Computed values

GaAs in F4̄3m, Au_Ga at the Ga core of the Lomer edge dislocation, Burgers vector 1/2⟨110⟩, line along ⟨110⟩, glide plane (001), core structure: 5/7 ring, one defect per 16.0 Å of line; HSE06 on r²SCAN geometries (remark: not checked against measurements; the crystal between the cell's cores is strongly sheared); Fermi level above the bulk VBM at which the defect in the bulk changes between charge states +1 and 0 0.02 eV; Fermi level above the bulk VBM at which the defect in the bulk changes between charge states 0 and -1 0.36 eV; Fermi level above the bulk VBM at which the defect in the bulk changes between charge states -1 and -2 0.70 eV
SiC in P63mc, interstitial F at the C core of the basal 90° Shockley partial, 4H polytype, Burgers vector 1/3⟨1-100⟩, line along ⟨11-20⟩, glide plane (0001), core structure: glide set, with the double-period reconstruction, one defect per 12.3 Å of line; r2SCAN meta-GGA (remark: not checked against measurements); (+1/0) transition level above the bulk valence band maximum for the defect at the dislocation core 0.65 eV; (0/-1) transition level above the bulk valence band maximum for the defect at the dislocation core 1.56 eV; Fermi level above the bulk VBM at which the defect in the bulk changes between charge states +1 and -1 0.52 eV